Computed values

LDA gives VMo (space group Pm-3m) (1 + 1 superlattice) a longitudinal speed of sound in a polycrystal of 6.432 km/s, a transverse speed of sound in a polycrystal of 3.034 km/s and an elastic Debye temperature of 424.7 K. r2SCAN predicts that orthorhombic Zr₂Ta₂SiGe (space group Imma, orthorhombic) (+2% (001) biaxial strain) has a longest distance from Zr to its first shell of neighbours of 2.873 Å and a strain normal to the (001) plane of -0.953 %.